DFT results

| formula | symmetry | system | functional | remark | result |
|---|---|---|---|---|---|
| MoCl2* dissociation to MoCl* + Cl* over the hexagonal MoSi2(10-11) surface with Si termination | - | - | RPBE//rev-vdW-DF2 | this method puts whole depositions too far uphill; a bond is so stretched that an adsorbate may be little more than its pieces | reaction energy at infinite separation of the adsorbed species -0.29 eV |
| the gas-phase reaction ZnCl2(NMe3) → ZnCl2 + NMe3 | - | - | PBE0-D3(BJ) | - | R(Zn-N_LG) in the reactant, LG = leaving group 2.111 Å; cumulative Wiberg-Mayer bond order of the leaving ligand to the remaining fragment 0.18; relaxed stretching force constant of the bond being broken 87 N/m; QTAIM charge of the leaving ligand in the reactant 0.14 e; vertical electronic dissociation energy (unrelaxed fragments) 144 kJ mol⁻¹ |
| the gas-phase reaction Sr(NH2)2 → Sr(NH2) + NH2 | - | - | a collision-limit estimate on PBE0-D3(BJ) | not checked against measurements | upper limit of log10 k∞ (k∞ in s⁻¹) at 200 °C -15.1; upper limit of log10 k∞ (k∞ in s⁻¹) at 300 °C -9.6; upper limit of log10 k∞ (k∞ in s⁻¹) at 400 °C -5.7 |
| In2O3:W (Ia-3, [W] = 9.5×10²⁰ cm⁻³, 3.12% of In sites) | - | periodic array of neutral dopants, site beside 6 O, at the undoped r2SCAN lattice, site symmetry 2, no spin-orbit coupling | r2SCAN | the same calculation in HSE06 missed its lab check; another form is close in energy, and other methods may prefer it | εF − εv 2.891 eV; increase in the optical absorption threshold energy 1.250 eV; electron conductivity effective mass 0.418 m0; Drude plasma frequency 1.78 eV |
| TiF4 adsorbed on clean Ge(100)-(2×2), primitive cell, buckled dimers | - | coverage 0.78 per nm², intact | HSE06-D3//r²SCAN+rVV10 | the same calculation in r2SCAN+rVV10 missed its lab check | adsorption energy, negative when adsorption is favourable -0.57 eV |
| polar orthorhombic (space group No. 29) HfO2 with Ce on 12.5% of cation sites, the dopants arranged to fill adjacent cation planes normal to c in turn | - | stress-free, Hf28Ce4O64 cell, uniform polarization reversal with the polar and spacer layers swapping roles | r²SCAN+rVV10 | not checked against measurements | reaction energy of polarization switching, E_final − E_initial, without dopant rearrangement 0.0 meV per formula unit; c-axis spontaneous polarization, half the polarization change on switching 48.6 μC/cm² |
| non-crystalline In–Ga–Zn oxide with [In]:[Ga]:[Zn] = 3:1:1 | - | O atom (bonded to 3 In and 1 Ga; 3.02 Å from the defect) at an O vacancy holding one H (charge -1; as H on metal; the missing O was bonded to 3 In; nearest metals In at 1.8 Å, In at 1.9 Å, In at 2.1 Å, Ga at 3.5 Å and In at 3.7 Å) | LAK on r²SCAN geometries | such values missed their lab check; a learned potential made the glass; it may ionize in a larger cell; metals trap two of the electrons, and in HSE06 such forms are almost never as stable as charge +1 | ¹⁷O quadrupolar coupling constant C_Q -2.80 MHz |
| amorphous InGaZnO4 (cooled at 3 K/ps) | - | O atom (bonded to 3 In and 1 Ga at 1.85 to 2.30 Å), defect-free, quenched sample 8 | r²SCAN with semicore states | such values missed their lab check; a learned potential made the glass | ¹⁷O quadrupolar coupling constant C_Q -3.19 MHz |
| initially clean asymmetric-dimer Si(100)-p(2×2) with HF added to a coverage of 5.1 × 10¹⁴ cm⁻² | - | recoil ejection of SiF2 from the surface, kick along the outward normal to the group SiF2 as a whole, which has 2 Si-Si bonds to the surface and whose Si lies 1.37 Å below the highest atom, 1.18 nm² cell at 0 K | r²SCAN+rVV10 on r²SCAN geometries | the same calculation in r2SCAN missed its lab check on differences between elements' cohesive energies | frozen-geometry removal energy E_rem of neutral SiF2 3.83 eV |
| methylated a-SiO2 slab modeling SiOCH, bearing 2.8 Si-CH3 groups and 1.4 OH groups per nm² | - | reaction C4H10O3P* + H2 → BuPO3H2 + H* at a full inhibitor layer of butylphosphonic acid (bound by BuPO3H2 + OH* → PC4H10O3* + H2O; 0.7 per nm²), 1.45 nm² cell | rev-vdW-DF2//r²SCAN+rVV10 | r2SCAN+rVV10 missed its lab check on layers' densities and losses; one patch of a glass that a learned potential made; the slab may have a lower form | ΔE‡ (from the adsorbed state) 1.59 eV; transition-state energy relative to the separated reactants 1.50 eV; energy of the adsorbed products relative to the separated reactants 0.90 eV; ΔE_rxn (separated reactants → separated products) 1.48 eV; energy required to desorb the gaseous product 0.58 eV |
| ZrSb2 | Pnnm | r2SCAN structure, axes c < a < b | PBEsol | - | areal ballistic conductance for transport normal to the (111) plane 0.0983 ×10¹⁵ S/m² |
| free pair of neutral carbon and nickel atoms | - | lowest electronic state found, classical scattering by the repulsive part of the potential, by centre-of-mass energy | scalar-relativistic r²SCAN | not checked against measurements | transport cross section at 100 eV 1.77 Å²; transport cross section at 300 eV 1.06 Å²; transport cross section at 1000 eV 0.506 Å²; transport cross section at 3000 eV 0.209 Å² |